Computed values

compound; symmetry; system; method; remark; result
hafnium zirconate; Pc; Cr substitutional on Hf, μ_tot(q = 0) = 2 μB, μ_tot(q = -1) = 3 μB; DD-r²SCAN; such values missed their lab check; "structural relaxation energy of the q = 0 state from the atomic positions of the q = -1 state 1.17 eV; HR factor, q = 0, starting at the q = -1 geometry 26; accepting-mode phonon energy ħΩ for charge state 0, along the 0/-1 configuration coordinate 40 meV; structural relaxation energy of the q = -1 state from the atomic positions of the q = 0 state 1.40 eV; HR factor, q = -1, starting at the q = 0 geometry 34; accepting-mode phonon energy ħΩ for charge state -1, along the 0/-1 configuration coordinate 37 meV"
the reaction SiH3CH3* → CH3* + SiH3* on Si-terminated PtSi(011) (axes b < a < c) precovered with 17.7 Pt per nm²; -; 1.58 nm² cell; r²SCAN+rVV10//rev-vdW-DF2; "the same calculation in rev-vdW-DF2 missed its lab check on clean surfaces' barriers; a bond is so stretched that an adsorbate may be little more than its pieces; only an estimate, as no saddle converged"; E_TS − E(separately adsorbed products) 1.92 eV
H interstitial near the amorphous Al₂O₃/amorphous Si₃N₄ interface; -; depth of 1.1 Å in amorphous Si₃N₄ from interface 2, 1 O neighbor(s) in charge state +1, 1 Al and 1 Si neighbor(s) in charge state -1; TASK; "one site in one model; its depth differs with its charge; the same calculation in HSE06 missed its lab check"; U_eff (q = 0) -0.96 eV
hydroxylated monoclinic HfO2(-111), with 2.3 terminal OH and 2.3 bridging OH per nm²; -; "C atom (bonded to H, 2 C and Ru; one of 5 alike) of intact adsorbed RuCpEt(CO)2, coverage 0.76 per nm²"; HSE06 ΔSCF on r²SCAN+rVV10 geometries; not checked against measurements; core-level C 1s binding-energy shift (relative to C bonded to H, 2 C and Ru in gaseous RuCpEt(CO)2) -0.28 eV
Si(111)–Si₃N₄ interface; -; "N atom (bonded to 1 H at 1.02 Å and 2 Si at 1.71 to 1.76 Å; 2.9 Å from the defect's centre; 5.6 Å into the amorphous Si3N4 from the other interface) at an N vacancy (charge +1; 3.6 Å into the amorphous Si3N4 from the interface) in a stack"; HSE06 ΔSCF; "atoms' shifts narrowly missed their lab check; one small model of the interface; atoms move off their sites"; N 1s chemical shift from the average binding energy in the bulk-like region of the amorphous Si₃N₄ in the absence of the defect 1.75 eV
charge-compensated Y/Ge co-doped polar orthorhombic HfO₂ (Pca2_1) with Y on 12.5% and Ge on 6.25% of cation sites and vacancies on 3.12% of O sites; -; at zero stress, single quasirandom Hf₂₆Y₄Ge₂O₆₂ supercell without domain walls, tensor axes: 1 long axis, 3 along P (P = 0 in fluorite); DFT-LDA; "not checked against measurements; functionals disagree widely"; 33 component of the piezoelectric stress tensor e -1.62 C/m2
sapphire (aluminium oxide); -; Fe interstitial, uncharged, 2 unpaired e⁻; DFT (PBEsol); -; "d_Fe–O (6 nearest O) 2.13 angstrom; stretching force constant between iron and each of its 6 nearest oxygen atoms 4.8 eV/Å²; d_Fe–Al (2 nearest Al) 2.13 angstrom; stretching force constant between iron and each of its 2 nearest aluminum atoms 12.0 eV/Å²"
α-cristobalite SiO₂(101) with a surface NH₂ density of 4.9 nm⁻²; -; etch step (*O)3Si(NH2) + HCl(g) → (*O)2SiCl(NH2) + *OH (HCl breaking the Si-O back bond), 1.63 nm² supercell; RPBE//r²SCAN+rVV10; "r2SCAN+rVV10 missed its lab check on barriers; a higher saddle may lie on the way; the surface is metastable, as it has a lower form"; "transition-state energy minus the sum of the isolated reactant energies 1.57 eV; backward activation energy E_a,b 0.27 eV"
interfacial diffusion of C along the Ti-terminated Ir(111)–TiN(111) coincidence boundary; -; periodic interface cell with 16:13 surface cells, 13.9° between the lattices, TiN strain 0.8% × 0.8%; RPBE; "the same calculation in r2SCAN missed its lab check; an idealized interface"; "energy barrier for interstitial carbon migration parallel to [1̄01] 2.50 eV; energy barrier for interstitial carbon migration parallel to [12̄1] 2.50 eV"
heavily I-doped In₂O₃ (Ia-3) with 2.08% substitution on the O sublattice (9.5×10²⁰ cm⁻³); -; neutral dopants on a regular lattice, r2SCAN cell of the dopant-free crystal, SOC off; LAK on r²SCAN geometries; not checked against measurements; "valence band edge shift due to doping (lowest split component) -0.161 eV; spectral weight of the lowest sublevel of the split valence band edge 26 %; ΔE on doping of the 2nd-lowest split VBM level -0.059 eV; spectral weight (SW) of the second lowest of the levels split from the top of the valence band 11 %; doping-induced energy shift of the 3rd-lowest sublevel of the split valence band edge -0.009 eV; weight of the third-lowest level split from the VBM 51 %"
titanium disilicide; Cmcm; S interstitial, another low-energy site, S with 3 Si and 2 Ti neighbors, 1.36 Å from the nearest ideal Si lattice position; DFT (r2SCAN); not checked against measurements; energy above the r2SCAN ground-state configuration (S coordinated by 3 Si and 2 Ti, ZPE not included) 0.00 eV
reaction Ru(acac)2(CO)2* → Ru(acac)2(CO)* + CO* on Ru(10-15) precovered with 5.9 CO per nm²; -; 1.69 nm² cell, acac: acetylacetonate; RPBE//rev-vdW-DF2; the reactant is unbound in this method, so this means little; activation energy from the adsorbed reactant 0.06 eV
amorphous oxide of Ga and Zn in the atomic ratio 5:1; -; "Ga atom (with a share of the trapped electrons; neighbours O at 1.84, 1.97 and 1.98 Å; nearest metal Ga at 2.41 Å; 3.88 Å from the defect) at interstitial H (charge -1; as a hydroxyl; nearest metals Ga at 2.4 Å, Ga at 2.6 Å, Ga at 2.7 Å, Zn at 3.0 Å and Ga at 3.2 Å)"; LAK ΔSCF on r²SCAN geometries; "not checked against measurements; a learned potential made the glass; metals trap two of the electrons; without the cell's charged background, about 0.2 eV higher per unit of positive charge"; Ga 2p core-level shift (CLS) from the mean Ga binding energy in the pristine film -0.51 eV
diffusion of hafnium along the Σ3 (111)[11̄0] symmetrical tilt grain boundary in face-centered cubic copper; -; -; DFT (r2SCAN); this method missed its lab check; segregation energy from the energetically most favorable site in bulk copper (negative if exothermic) 0.05 eV
zinc-blende ZnS; F-43m; Ru on Zn's site; DD-RSH-CAM; -; "most positive thermodynamically stable charge state 2 e; lowest charge state that is stable -1 e"
bare (100) surface of TiN; -; ordered monolayer of the thiol C12H23F3S (R-SH → RS* + ½ H2, R = 12,12,12-trifluorododecyl), 3.74 × 10¹⁴ molecules/cm², 1 per cell; optB88-vdW on rev-vdW-DF2 geometries; "this kind of calculation missed its lab check; such changes were mostly too negative; noisy by about 0.05 eV"; WF shift vs. uncoated substrate 2.27 eV
decomposition of adsorbed HCOOH to adsorbed HCO and adsorbed OH on Mo(321) with 10.8 preadsorbed F atoms per nm²; -; 1.11 nm² surface supercell; RPBE//rev-vdW-DF2; the layer rearranges into a higher form than its reference, and a lower one may exist; E_TS − E(separately adsorbed products) 1.45 eV
Pt₂Al₃; P3̄m1; isolated [21̄1̄0] nanowire with a diameter of 1.18 nm, made, 29-atom Al₁₇Pt₁₂ repeat unit, axial transport at 300 K; DFT (r2SCAN); "not checked against measurements; partly reconstructed from the ideal cut"; "ballistic-limit conductance (chemical potential shift Δμ = -0.2 eV) 5.75 G₀; ballistic-limit conductance (chemical potential shift Δμ = -0.1 eV) 5.98 G₀; ballistic-limit conductance (chemical potential shift Δμ = +0.1 eV) 5.63 G₀; ballistic-limit conductance (chemical potential shift Δμ = +0.2 eV) 5.32 G₀"
exchange reaction GaH(CH₃)₂(g) + SiH₄(g) → GaH₂(CH₃)(g) + SiH₃CH₃(g); -; -; ωB97X-D3(BJ); -; "entropy change from separated reactants to the transition state on the singlet potential energy surface at 298 K and 1 bar -155.1 J/(mol K); vibrational zero-point component of Δ‡H on the singlet PES referenced to the separated reactants 12.8 kJ mol⁻¹"
monoclinic zirconium oxide; -; F–Ti complex (Fᵢ–Ti(Zr)), charge -1, atom: Ti with 7 O at 1.86 to 2.56 Å, part of the defect; PBEsol ΔSCF on r²SCAN geometries; such values missed their lab check, which had only other elements; Ti 2p BE shift referenced to the titanium-on-zirconium defect with charge 0 -0.27 eV
MgZnSe₂; P4̄m2; As substitutional on Se, ordered alloy, under the most favorable growth conditions for the defect, Δμ_As = -0.2 eV and Δμ_Se = -1.46 eV relative to the elemental phases; r²SCAN+rVV10 with HSE06 band edges; "a lower state may be missing; an unsure finite-size correction; not checked against measurements"; charge-state +5 formation energy (E_F at the VB maximum) 1.51 eV
4H-SiC; P63mc; interstitial Rh, 4H polytype, charge +2, spin 1/2, about Cs symmetry, nucleus: C with 4 Si at 1.91 to 2.01 Å and 1 Rh at 2.20 Å, 2.2 Å from the atom with the most spin, mean of 2 alike; PBEsol on HSE06 geometries; -; "A_iso(¹³C) 6.88 MHz; anisotropic ¹³C HFC A_aniso (A∥ = A_iso + 2A_aniso) 2.09 MHz; ∫(ρ↑ − ρ↓) dV over the atom's Voronoi cell 0.016 electrons"
GaAl₃P₄; P4̄3m; Ir substitutional on Ga, atomically ordered alloy; DFT (r2SCAN); -; "nearest-neighbor Ir-P distance (charge state +2) 2.28 angstrom; Ir dopant offset from the lattice site at q = +2 0.01 angstrom; nearest-neighbor Ir-P distance (charge state +1) 2.30 angstrom; Ir dopant offset from the lattice site at q = +1 0.06 angstrom; nearest-neighbor Ir-P distance (charge state -1) 2.34 angstrom; Ir dopant offset from the lattice site at q = -1 0.00 angstrom"
reactant complex of the gas-phase oxidative addition Cu(acac) + HCl → CuH(acac)Cl; -; "singlet; acac: acetylacetonate"; ωB97M-V//ωB97X-D3(BJ); not checked against measurements; enthalpy relative to the separated reactants at 298 K -51.2 kJ mol⁻¹